Simulation summary

| Crystal | Case | Functional | Remark | Saturation packing density, limited by available sites or by a loss of over 1.1 eV in energy gain relative to the first molecule [molecules per nm²] |
|---|---|---|---|---|
| amorphous HfO2 with 6.7 OH/nm² | inhibitor layer of acetylacetone (enol) (bound by Hacac + OH* → C5H7O2* + H2O), 1.19 nm² cell | HSE06-D3(BJ)//r²SCAN+rVV10 | r2SCAN+rVV10 missed its lab check on layers' densities and losses; one patch of a glass that a learned potential made | 3.3 |